Calculated properties

According to PET-OMat-S (machine-learned potential), LaNiIn<sub>2</sub> [Cmmm, orthorhombic] (shear strain of +0.75% between the [001] and [100] directions) has an E<sub>strain</sub> of 0.124 meV per atom and a σ<sub>shear</sub> of 0.205 GPa.

According to PBEsol, Si<sub>8</sub>C<sub>5</sub>Ge<sub>3</sub> [Cm, monoclinic] (uniaxial strain ∥ [001]: -2.4%) has a theoretical VBM–CBM gap of 0.00 eV.

According to PBEsol, Ba<sub>4</sub>P<sub>2</sub>FCl [C2/m, monoclinic] ((010) biaxial strain, ε = +1%) has a longest center-to-vertex distance in the Ba coordination polyhedron of 3.300 Å and a strain along the (010) plane normal of -0.659 %.

At the rev-vdW-DF2 level, TiMoSeTe<sub>3</sub> [P3m1, trigonal] (uniaxial strain ∥ [11-20]: -1.5%) shows an a-axis length of 3.555 Å, a unit-cell edge length c of 13.81 Å, a mass density of 6.735 g/cm^3, an average distance from each atom to its closest neighbor of 2.685 Å, a minimum first-shell coordination distance d<sub>min</sub> of Se of 2.573 Å and a longest center-to-vertex distance in the Se coordination polyhedron of 2.591 Å.